Computed values

According to r2SCAN meta-GGA, a neutral Ga vacancy ($\mathrm{V_{Ga}}$) in LaAu$_2$Ga$_2$ (space group P4/nmm) (in the gallium-rich limit) has an E$_{form}$ of 1.38 eV.
According to r2SCAN+rVV10, the (001) surface of Cu2MnTe3 (space group Pmmn) has a γ$_{surf}$ of 0.20 J m⁻².